First-principles data

A sheet of Si2AsP (+1% biaxial strain in its plane) was studied in DFT-PBE (remark: doubtful), where its IP equals 5.7 eV.

Within DFT-PBE, a two-dimensional structure of BiSbSe₃ (remark: doubtful) is found to have an IP of 5.7 eV.

Within PBE+D3(BJ), a sheet of CdO is found to have an IP of 3.9 eV.

Within HSE06@PBE, a two-dimensional structure of Sb₂SSeTe (strained +4.5% along both in-plane axes) (remark: doubtful) is found to have an IP of 5.6 eV.

A two-dimensional structure of GaSe (same cell size and shape as GaS) was studied in DFT-PBEsol, where its IP equals 5.6 eV.

Within DFT-PBE, a sheet of GeSSe (+3% biaxial strain in its plane) (remark: doubtful) is found to have an IP of 6.4 eV.

A two-dimensional structure of ordered GaSe₀.₅S₀.₅ was studied in revPBE+D3(BJ) (remark: doubtful), where its IP equals 6.1 eV.

Within DFT-PBE, a two-dimensional structure of ordered In₀.₅Ga₀.₅S (same cell size and shape as InGaSe₂) is found to have an IP of 6.1 eV.

A sheet of HfSn2S3Se3 was studied in HSEsol (remark: doubtful), where its IP equals 6.8 eV.

A two-dimensional structure of GeS₂ (εyy = +3%, other strain components zero, y in-plane and ⊥ shortest lattice vector) was studied in WC, where its IP equals 5.6 eV.

A two-dimensional structure of CoIrCl₆ (strained +0.75% along both in-plane axes) was studied in TPSS, where its IP equals 6.5 eV.

A two-dimensional structure of ordered PbS₀.₅Se₀.₅ (strained -0.75% along both in-plane axes) was studied in DFT-PBEsol (remark: doubtful), where its IP equals 4.3 eV.

Within vdW-DF, a sheet of CuBr is found to have an IP of 5.6 eV.

Within DFT (LDA), a two-dimensional structure of ordered InTe₀.₅Se₀.₅ (-1% in-plane uniaxial strain perpendicular to the shortest lattice vector) (remark: doubtful) is found to have an IP of 5.3 eV.

Within DFT-HSE06, a two-dimensional structure of Mg₂PBr (remark: doubtful) is found to have an IP of 4.8 eV.

A two-dimensional structure of Zn₃NiBr₈ was studied in DFT-PBEsol, where its IP equals 6.3 eV.

Within DFT-PBEsol, a two-dimensional structure of ordered AlSe₀.₅S₀.₅ (same cell size and shape as Ga₂SeS) is found to have an IP of 6.0 eV.

Within DFT-r2SCAN, a two-dimensional structure of TiSTe (strained +3% along both in-plane axes) (remark: doubtful) is found to have an IP of 5.1 eV.

Within PBE+D2, a two-dimensional structure of ZrMo₂O₈ is found to have an IP of 8.8 eV.

A sheet of TiHf2S4Se2 was studied in WC, where its IP equals 5.8 eV.

A sheet of Pt3S3Te2Se (-1% biaxial strain in its plane) was studied in DFT-HSE06 (remark: doubtful), where its IP equals 5.4 eV.

Within DFT-PBEsol, a sheet of InS is found to have an IP of 6.3 eV.

Within HSEsol, a two-dimensional structure of CaCdCl₄ (same cell size and shape as CaZnCl₄) is found to have an IP of 8.9 eV.

A two-dimensional structure of BiSb₃Te₆ was studied in DFT (LDA), where its IP equals 4.5 eV.